First-principles data

Calculations on N_{O} (next to 2 Cu) in Ba2CuO3 (Immm, No. 71) (1 out of 15) with hybrid DFT (HSE06) (remark: doubtful: it includes the strain energy of another functional's geometry) yield a substitutional energy of 3.87 eV.

With hybrid DFT (HSE06), we obtain for Al_{Pb} (site 1 of 8) in ordered PbS0.375Se0.375Te0.25 (Pm, No. 6) (1 out of 16) a substitutional energy of 0.32 eV.

Calculations on Pb_{Sn} in ordered CdSnP0.5Sb1.5 (C2, No. 5) (1 out of 8) with DFT (PBEsol) yield a substitutional energy of 0.54 eV.

With DFT (PBEsol), we obtain for Mg_{Mn} (next to 4 Ge and 4 Mn) in inverse Heusler Mn2CoGe (F-43m, No. 216) (1 out of 16) (remark: doubtful) a substitutional energy of 1.29 eV.

With vdW-DF-C09, we obtain for N_{S} (site 2 of 2) in SeS (P212121, No. 19) (1 out of 16) (remark: doubtful: it includes the strain energy of another functional's geometry) a substitutional energy of 2.37 eV.

Calculations on Hg_{In} (site 1 of 3) in In6GaAs7 (I-4m2, No. 119) (1 out of 12) with hybrid DFT (HSE06) yield a substitutional energy of 1.55 eV.

With BEEF-vdW, we obtain for Cd substituting for Cu in PdCuF6 (R-3) (1 in 4) (remark: doubtful: it includes the strain energy of another functional's geometry) a substitutional energy of -1.96 eV.

With r²SCAN+rVV10, we obtain for Ni_{Fe} in FePt5 (P-62m, No. 189) (1 out of 6) a substitutional energy of 0.99 eV.

Calculations on Ga substituting for Si (6-fold site) in ZrNi6Si4 (P-6m2) (1 in 12) with PET-MAD-S 1.6 (machine-learned potential) yield a substitutional energy of 0.58 eV.

With r²SCAN+D3(BJ)-ATM, we obtain for Zn_{Sc} in monoclinic wolframite ScNbO4 (1 out of 8) a substitutional energy of 8.22 eV.

With DFT (r2SCAN), we obtain for Al_{Pt} in Zr4PtAg (P4/mmm, No. 123) (1 out of 4) a substitutional energy of 1.88 eV.

With DFT (LDA), we obtain for Mo_{Ta} in L12 TaCo3 (1 out of 8) (remark: doubtful: it includes the strain energy of another functional's geometry) a substitutional energy of 0.75 eV.

With MACE-MPA-0 (machine-learned potential), we obtain for Pb substituting for Al (next to 2 Al and 10 Ni) in Ni13Al3 (Amm2) (1 in 6) a substitutional energy of 2.77 eV.

With hybrid DFT (HSE06), we obtain for Nb substituting for V in VMo (Pm-3m) (1 in 16) a substitutional energy of 0.30 eV.

Calculations on Pt_{Pd} in Hf4IrPd (P4/mcc, No. 124) (1 out of 4) with DFT (r2SCAN) yield a substitutional energy of -1.09 eV.

With DFT (PBEsol), we obtain for Pb_{Sn} in pyrite-type SnO2 (Pa-3, No. 205) (1 out of 8) a substitutional energy of 2.54 eV.